Simulation summary

| Compound | Symmetry | Theory | Result |
|---|---|---|---|
| V6AuGe | Pm-3 | r²SCAN | ⟨q_Bader⟩(V) 0.58 e; ⟨q_Bader⟩(Au) -2.04 e; ⟨q_Bader⟩(Ge) -1.42 e |
| La2MgZn3Ge4 | P-4m2 | r²SCAN | unscreened plasma frequency 3.93 eV; r.m.s. Fermi speed 6.29 ×10⁵ m/s; product of resistivity and mean free path 22.7 ×10⁻¹⁶ Ω m²; min. plasma freq. 1.94 eV; Drude plasma energy (maximum over directions) 4.62 eV; resistivity × MFP along the best axis 17.3 ×10⁻¹⁶ Ω m² |
| Fe2Pd8Ag | #12 | r²SCAN | occupation n_3d per Fe atom 6.3; mean energy of the filled iron 3d states measured from the Fermi level -4.03 eV; occupation n_4d per Pd atom 9.4; mean energy of the filled palladium 4d states measured from the Fermi level -2.74 eV; occupation n_4d per Ag atom 9.8; mean energy of the filled silver 4d states measured from the Fermi level -4.40 eV |
| La6RuIr2 | #14 | r²SCAN | unscreened plasma frequency 2.01 eV; r.m.s. Fermi speed 2.36 ×10⁵ m/s; product of resistivity and mean free path 31.6 ×10⁻¹⁶ Ω m²; min. plasma freq. 1.75 eV; Drude plasma energy (maximum over directions) 2.35 eV; resistivity × MFP along the best axis 25.4 ×10⁻¹⁶ Ω m² |
| GdMg2MnH8 | #164 | r²SCAN + spin-orbit coupling | spin magnetization μ₀M 0.79 T |
| Ti5In2 | #12 | r²SCAN | NN Ti–Ti separation 2.82 Å; distance between the nearest titanium and indium atoms 2.86 Å |
| KAgPuBr6 | #163 | r²SCAN+rVV10 | effective mass of conduction electrons within the a–b plane 16 m_0 |
| Ag3SbF8 | C222 | r²SCAN+rVV10 | m_e* 0.71 m_0 |
| Ce6TaO12 | #148 | r²SCAN+U | occupation n_5d per Ce atom 1.2; mean energy of the filled cerium 5d states measured from the Fermi level -4.74 eV; occupation n_4f per Ce atom 1.0; mean energy of the filled cerium 4f states measured from the Fermi level -0.81 eV; occupation n_5d per Ta atom 2.3; mean energy of the filled tantalum 5d states measured from the Fermi level -5.85 eV |
| RuIrPd2 | R3m | r²SCAN | unscreened free-carrier plasma energy ħω_p 6.49 eV; minimum Drude plasma frequency over polarization directions 5.87 eV; −ε_1/ε_2 at 633 nm 0.49; solar absorptance α_s (opaque) 25 %; visible transmittance T_vis at a film thickness of 10 nm 12 %; hyperbolic bandwidth 0.00 eV |
| LaIn2 | #191 | r²SCAN | interband part of Im ε(ω) at a photon energy of 0.5 eV 28; interband part of Im ε(ω) at a photon energy of 0.75 eV 31; interband part of Im ε(ω) at a photon energy of 1 eV 28; interband part of Im ε(ω) at a photon energy of 1.25 eV 31; interband part of Im ε(ω) at a photon energy of 1.5 eV 33; interband part of Im ε(ω) at a photon energy of 2 eV 19 |
| Dy(IO3)3·2H2O | #2 | r²SCAN+rVV10 | electron effective mass along an axis tilted 3 degrees from [1−10] 1.1 m_0; electron effective mass along an axis tilted 16 degrees from [111] 2.0 m_0; electron effective mass along an axis tilted 5 degrees from [11−1] 7.2 m_0 |
| TbTe (terbium monotelluride) | #225 | r²SCAN+rVV10 | interband part of Im ε(ω) at a photon energy of 0.5 eV 3.6; interband part of Im ε(ω) at a photon energy of 0.75 eV 2.3; interband part of Im ε(ω) at a photon energy of 1 eV 1.7; interband part of Im ε(ω) at a photon energy of 1.25 eV 1.7; interband part of Im ε(ω) at a photon energy of 1.5 eV 1.8; interband part of Im ε(ω) at a photon energy of 2 eV 2.6 |
| Ta2ZnC | P63/mmc | r²SCAN | shear modulus μ 110 GPa; modulus of elasticity 277 GPa; transverse contraction ratio 0.26; density ρ 12.8 g cm⁻³; hydrostatic bulk modulus 194 GPa; universal anisotropy factor A_U 0.14 |
| PbYbCuSe3 | #63 | r²SCAN | Pb 6s projected DOS at the Fermi level (states/eV per Pb atom) 0.037; Pb 6p projected DOS at the Fermi level (states/eV per Pb atom) 0.039; Yb 5d projected DOS at the Fermi level (states/eV per Yb atom) 0.052; Yb 4f projected DOS at the Fermi level (states/eV per Yb atom) 1.87; Cu 3d projected DOS at the Fermi level (states/eV per Cu atom) 0.38; Se 4p projected DOS at the Fermi level (states/eV per Se atom) 0.33 |
| HfPd3 | #221 | r²SCAN | V_zz at the Hf nucleus 0.00 ×10²¹ V/m²; V_zz at the Pd nucleus -9.01 ×10²¹ V/m²; η of the EFG at Pd 0.00; magnitude of the Pd quadrupole coupling constant 144 MHz; highest Pd NQR frequency 43.1 MHz |